[r2SCAN] L12 VIr3, W atom occupying an Ir lattice site, 1 in 24: lattice constant a = 3.816 Å, mean distance from the doped site to its 12 nearest neighbours = 2.707 Å, change in volume per atom = 0.478 %
[r2SCAN] triclinic Zr2Ni2P3 (P-1), Al atom occupying a Ni lattice site (site 1 of 2), 1 in 8: lattice constant a = 3.649 Å, lattice constant b = 7.017 Å, lattice constant c = 8.915 Å, mean distance from the doped site to its 4 nearest neighbours = 2.324 Å, change in volume per atom = 1.728 %
[r2SCAN] cubic LiScPtGe (F-43m), Si atom occupying a Ge lattice site, 1 in 8: lattice constant a = 6.248 Å, mean distance from the doped site to its 8 nearest neighbours = 2.669 Å, change in volume per atom = -0.472 %
[r2SCAN] monoclinic Ra2CaBi2 (Cc), Sr atom occupying a Ra lattice site (5-fold site), 1 in 12: lattice constant a = 5.244 Å, lattice constant b = 19.51 Å, lattice constant c = 9.119 Å, mean distance from the doped site to its 5 nearest neighbours = 3.646 Å, change in volume per atom = -1.172 %
[PBEsol] monoclinic KCuH2 (C2/m), Ag atom occupying a Cu lattice site, 1 in 8: lattice constant a = 11.10 Å, lattice constant b = 4.697 Å, lattice constant c = 5.619 Å, mean distance from the doped site to its 4 nearest neighbours = 1.911 Å, change in volume per atom = 2.474 %
[PBEsol] K2CuPbN6O12 (Fmmm): lattice constant a = 10.62 Å, lattice constant b = 10.62 Å, lattice constant c = 10.62 Å; vs expt.: a = 10.75, c = 10.5 Å (β, 275 K, pseudotetragonal Fmmm cell, incommensurate structure, on the paper's own axes)
[r2SCAN] LaPt3Sb (I4mm): lattice constant a = 4.216 Å, lattice constant c = 11.81 Å
[r2SCAN] tetragonal BaAgSeF (P4/nmm): lattice constant a = 4.354 Å, lattice constant c = 9.485 Å
[r2SCAN] orthorhombic CaCuAl (Pnma): lattice constant a = 7.028 Å, lattice constant b = 4.315 Å, lattice constant c = 7.795 Å, density = 3.670 g/cm³, mean distance to the nearest neighbour = 2.652 Å, shortest distance between two atoms = 2.507 Å
[r2SCAN] rhombohedral Sc8As3PSe4 (R-3m), Cl atom occupying a Se lattice site (site 1 of 2), 1 in 8: lattice constant a = 7.694 Å, lattice constant c = 19.04 Å, mean distance from the doped site to its 6 nearest neighbours = 2.936 Å, change in volume per atom = 0.209 %
[r2SCAN] Ga6P5As (P31m), Ge substituting for P (site 1 of 2), 1 in 15: lattice constant a = 6.711 Å, lattice constant c = 6.392 Å, mean distance from the doped site to its 4 nearest neighbours = 2.400 Å, change in volume per atom = 0.681 %
[HSE06] double perovskite lanthanum zinc titanate, S atom occupying an O lattice site (site 3 of 3), 1 in 24: lattice constant a = 5.604 Å, lattice constant b = 5.755 Å, lattice constant c = 9.727 Å, mean distance from the doped site to its 2 nearest neighbours = 2.291 Å, change in volume per atom = 3.543 %